[DFT (PBEsol)] LiNbF6 (space group C2/m) (remark: doubtful): conduction-band effective mass = 6.23 m_e
[PET-OMat-S (machine-learned potential)] tetragonal CdMgSe2 (space group P-4m2, No. 115): lowest optical phonon frequency at Γ (imaginary shown as negative) = 41.56 cm⁻¹
[r2SCAN meta-GGA] trigonal HgMgTe2 (space group P3m1, No. 156): orientationally averaged effective hole mass (harmonic average) = 0.183 m_e
[HSE06 hybrid DFT] K4ZnSb2 (space group R-3m), +2% biaxial strain in the (10-10) plane: computed E_g (direct) = 1.381 eV, strain-induced change in total energy = 3.282 meV/atom, direction-averaged in-plane stress σ_ip (positive for tension) = 0.578 GPa